First-principles data

We ran r²SCAN on MgSn3N4 in Pm-3m and found that its density of states within about 0.2 eV of the Fermi level is 0.191 states/eV per atom, its shear modulus (Hill average) is 97.80 GPa, its Young's modulus (Hill average) is 245.7 GPa, its elastic constant C11 is 278.4 GPa, its elastic constant C12 is 112.5 GPa and its elastic constant C44 is 109.2 GPa.
We ran r²SCAN on Mg7Zn in P-6m2, No. 187 (uniaxial strain ε = -0.5% along [1-100]) (remark: doubtful) and found that its density of states within about 0.2 eV of the Fermi level is 0.285 states/eV per atom.